{"compound": "thermal ALD of HfSi on Si-terminated HfSi(210) (axes b < c < a) from HfCp2Cl2, then SiCl4, then H2", "system": "doses: 10 Pa for 2 s then 100 Pa for 10 s then 100 Pa for 10 s, with 5 s purges", "method": "a mean-field microkinetic model on optB88-vdW//rev-vdW-DF2 (worse than guessing on published processes)", "remark": "this model missed its lab check; the model has no sink for the precursor's carbon, so any that stays limits growth; some by-products' volatility is assumed; no growth of HfSi, with solid HfC favoured; that may be false, as this functional puts deposition too far uphill", "net Hf growth per cycle (100 °C) [atoms/nm²]": 0.00, "net Si growth per cycle (100 °C) [atoms/nm²]": 0.00, "net Hf growth per cycle (200 °C) [atoms/nm²]": 0.00, "net Si growth per cycle (200 °C) [atoms/nm²]": 0.065, "net Hf growth per cycle (400 °C) [atoms/nm²]": 0.00, "net Si growth per cycle (400 °C) [atoms/nm²]": 0.00}